Calculated properties

Na2InBiI6 (space group R3), -0.5% biaxial strain in the (0001) plane
functional: LDA
calculated band gap: 1.65 eV